Calculated properties

The (111) surface of Li3VO4 (space group P-43m) was studied in r2SCAN+rVV10, where its E_surf equals 0.9 J/m2.

Within r2SCAN meta-GGA, the (111) surface plane of CrVB8 (space group Pmmm) (NM calculation) is found to have an E_surf of 3.0 J/m2.

The (10-1) surface of Ir4Si3As2Te3 (space group C2) was studied in r2SCAN+rVV10, where its E_surf equals 1.6 J/m2.

Within r2SCAN meta-GGA, the (0001) surface plane of Al2Mg2S5 (space group P-3m1) is found to have an E_surf of 0.0 J/m2.

Within r2SCAN meta-GGA, the (0001) surface plane of AlMg13Te7Se7 (space group R3) is found to have an E_surf of 0.5 J/m2.

Within r2SCAN meta-GGA, the (151) surface plane of Al3NbTi2 (space group Cmmm) is found to have an E_surf of 2.0 J/m2.

The (100) surface plane of N6H24Tl3Mg8RuF27 (space group P1) was studied in r2SCAN meta-GGA, where its E_surf equals 0.6 J/m2.

Within r2SCAN meta-GGA, the (321) surface of Ge3Sb4O12 (space group I-43d) (remark: may be polar) is found to have an E_surf of 0.9 J/m2.

The (10-11) surface plane of CaSe (space group P6_3/mmc) was studied in r2SCAN meta-GGA, where its E_surf equals 0.8 J/m2.

Within r2SCAN meta-GGA, the (100) surface plane of Al2O3 (space group Pbcn) is found to have an E_surf of 1.6 J/m2. When Al2O3 (phase not stated) is measured, the mean surface energy is 0.9 J/m².

The (111) surface plane of LaAsTe (space group Pnma) was studied in r2SCAN+rVV10, where its E_surf equals 0.8 J/m2.

The (0001) surface of Zr12Au4C9Bi6 (space group P-3) was studied in r2SCAN meta-GGA, where its E_surf equals 0.1 J/m2.

Within r2SCAN meta-GGA, the (100) surface of Ta3Co20B6 (space group Fm-3m) is found to have an E_surf of 3.1 J/m2.

Within r2SCAN meta-GGA, the (11-22) surface plane of NdBN3H3 (space group P6_3/m) is found to have an E_surf of 0.8 J/m2.

The (30-1) surface plane of Ga3InGe2S2 (space group C2) was studied in r2SCAN meta-GGA, where its E_surf equals 0.7 J/m2.

Within r2SCAN meta-GGA, the (101) surface plane of Pt12Th (space group I4/mmm) is found to have an E_surf of 1.4 J/m2.